We ran WC on PtNi3Ge2 (P-6m2) and found that its density of states within about 0.2 eV of the Fermi level is 0.625 states/eV per atom.